Calculations on Ta impurity in Ru2Al3 (I4/mmm) (rich limits set by the pure elements or spontaneous vacancies, ignoring other compounds) with optB86b-vdW on r²SCAN geometries (remark: the same calculation in r2SCAN missed its lab check; this route is in doubt) yield an equilibrium E_a for Ru-vacancy-assisted diffusion from the ground-state site, Ru-rich of 8.38 eV, a Q (V_Al mechanism, equilibrium, Ru-rich, from the most stable site) of 3.19 eV, a Q (V_Ru mechanism, equilibrium, Al-rich, from the most stable site) of 3.92 eV and an equilibrium E_a for Al-vacancy-assisted diffusion from the ground-state site, Al-rich of 4.30 eV.
With r²SCAN+rVV10, we obtain for initially bare Cu2O(111), after adsorbing 2.4 HCl per nm² (1.24 nm² cell) (remark: a rebuilt layer, which a real surface needn't reach) a mean Bader charge on the unmodified surface, lifted Cu bonded to 1 added Cl of 0.65 e and a ⟨q_Bader⟩ after modification, lifted surface Cu bonded to 1 added Cl of 0.53 e.